First-principles data

| compound | symmetry | system | method | result |
|---|---|---|---|---|
| Ni3 Zn4 | R-3m | - | r2SCAN meta-GGA | imaginary dielectric function ε2 (interband only) at 0.5 eV 81; imaginary dielectric function ε2 (interband only) at 0.75 eV 24; imaginary dielectric function ε2 (interband only) at 1 eV 28; imaginary dielectric function ε2 (interband only) at 1.25 eV 25; imaginary dielectric function ε2 (interband only) at 1.5 eV 16; imaginary dielectric function ε2 (interband only) at 2 eV 12 |
| Cu1 Pd4 Sb1 | C2/m | Sb-121 Moessbauer spectrometry | r2SCAN meta-GGA | Sb isomer shift relative to InSb 1.40 mm/s; quadrupole coupling eQV_zz at the Sb site -2.20 mm/s; EFG Vzz (Sb) 5.03 ×10²¹ V/m²; EFG asymmetry (Sb) 0.13 |
| Ag1 Al4 Ca1 | C2/m | - | r2SCAN meta-GGA | EFG Vzz (Ca) -1.12 ×10²¹ V/m²; EFG asymmetry (Ca) 0.40; magnitude of e²qQ/h at the Ca site 1.11 MHz; highest ν_NQR(Ca) 0.233 MHz; EFG Vzz (Ag) -3.43 ×10²¹ V/m²; EFG asymmetry (Ag) 0.14 |
| C1 Ni2 Ta4 | Fd-3m | - | r2SCAN meta-GGA | colour parameter L* 77; color coordinate a* 1; color parameter b* 1; chroma in the CIE L*a*b* colour space 1 |
| Bi1 Zr1 | P2_13 | - | r2SCAN meta-GGA | shear elastic modulus 48.8 GPa; modulus of elasticity 125 GPa; Poisson ratio 0.28; mass density 10.2 g cm⁻³; hydrostatic bulk modulus 97.2 GPa; universal elastic anisotropy (AU) 0.28 |
| SrGe2O5 | C2/c | - | r2SCAN + spin-orbit coupling | hole-band spin splitting 0.00 meV; valence-band spin-splitting coefficient α 0.00 eV Å; conduction-band spin splitting 0.00 meV; SOC-induced spin-splitting parameter α (conduction band) 0.00 eV Å |
| F4 Mg1 Ni1 | I4_1md | - | r2SCAN+U | average net Bader charge per Mg atom 1.80 e; average net Bader charge per Ni atom 1.51 e; average net Bader charge per F atom -0.83 e |
| Mg1 Mn1 Te2 | P-4m2 | - | r2SCAN+rVV10 | EFG Vzz (Mg) -0.119 ×10²¹ V/m²; EFG asymmetry (Mg) 0.00; magnitude of e²qQ/h at the Mg site 0.573 MHz; highest ν_NQR(Mg) 0.172 MHz; EFG Vzz (Mn) 0.31 ×10²¹ V/m²; EFG asymmetry (Mn) 0.00 |